Computed values

* HfPtPdCu (I-4m2), +0.8% biaxial strain in the (001) plane: AM05 D(E) averaged from about 0.2 eV below to about 0.2 eV above EF 0.363 states/eV per atom, Fermi velocity averaged over the Fermi surface 5.561 10⁵ m/s, total energy per atom referenced to zero strain 1.531 meV/atom, ⟨σ∥⟩ (tension positive) 2.105 GPa
* SnGe2 (No. 12): vdW-DF-cx D(E) averaged from about 0.4 eV below to about 0.4 eV above EF 0.110 states/eV per atom
* ordered ZnS0.5Se0.5 (No. 160), biaxially strained by +1% in the (0001) plane: r²SCAN lattice constant a 3.946 Å, c-axis length 19.04 Å, crystallographic density Dx 4.692 g/cc, average nearest-neighbor distance 2.370 Å, shortest S–neighbor distance in the first coordination shell 2.331 Å, d_max from S to its first coordination shell 2.383 Å
* Cd3PbSe3Te (No. 25), biaxially strained by -3% in the (010) plane: r²SCAN lowest optical phonon frequency at Γ (imaginary shown as negative) 18.87 cm⁻¹, relative permittivity εr (electronic contribution, averaged over directions) 6.879, n_avg (long-wavelength limit, mean over directions) 2.623
* AlWS4 (No. 65), shear strain of +1.8% between the [100] and [001] directions: optB88-vdW lowest optical phonon frequency at Γ (imaginary shown as negative) -127.9 cm⁻¹
* ZnCa4 (No. 139): r²SCAN K0 22 GPa
* In3Ag6Nb2Ta (No. 65): optB88-vdW calculated Eg 0.0 eV
* Sc2CuAgS4 (No. 121): r2SCAN+D3(BJ) static dielectric constant κ 10
* YMg2Si2 (No. 123): PET-OMAD-S (machine-learned potential) E_form -0.4 eV atom⁻¹
* SrLu2O4 (Cmcm): HSEsol+SOC calculated minimum direct band gap 4.685 eV
* ordered W0.5Mo0.5Ru3 (No. 187): GAM V/N 14 Å³ per atom
* VSnS2Te2 (P3m1): r2SCAN+D3(BJ) net magnetization 0.2 μ_B/atom
* ordered CdS0.5Se0.5 (No. 115): r²SCAN calculated Eg 1.2 eV
* AuNaHPS4 (No. 1): SevenNet-l3i5 (machine-learned potential) E_form -0.4 eV atom⁻¹
* In2Zn2ScLu3 (No. 107): HSE K0 68 GPa
* AlGa2BAs4 (No. 111): LDA V/N 20 Å³ per atom